First-principles data

At the r2SCAN on r2SCAN+rVV10 geometries level, a surface Ga atom (bonded to 3 N, and to Cl of the adsorbate; 0.2 Å below the adsorbate-free surface's top heavy atom; one of 2 alike) beside reacted SiCl4 (split into Cl3Si (on Ga and N) and Cl (on Ga)) on pristine GaN (10-10) facet (coverage 1.01 per nm²) (remark: other products may be lower) shows a ground-state Bader charge of Ga of 1.57 e, a Ga Bader charge (core-hole state, incl. hole charge) of 1.88 e and an initial-state ΔBE(Ga 2p3/2) range across like atoms (max − min) of 0.30 eV.